DFT results

Mn3 Nb2 V1 (space group P4/mmm), (110) in-plane biaxial strain of +3% by r2SCAN meta-GGA -> average volume per atom 13.8 A^3/atom
Mo1 Ni1 Si1 (space group Imma), in the MoNiGa lattice by r2SCAN meta-GGA -> DOS near EF (about ±0.2 eV) 0.646 states/eV per atom, Drude ħω_p (rms average over x, y and z) 3.186 eV, ⟨ρλ⟩ (orientational average) 15.03 10⁻¹⁶ Ω m²
wurtzite magnesium telluride, -2% uniaxial strain parallel to [11-20] by r2SCAN meta-GGA -> static εr 7.3; vs measured: unstrained MgTe (β, wurtzite, P63mc): static permittivity 6.1
Cu1 Ga7 (space group Fm-3m), in the AgGa7 lattice by r2SCAN meta-GGA -> frequency of the lowest Γ-point optical mode (negative values denote imaginary frequencies) -47.34 cm^-1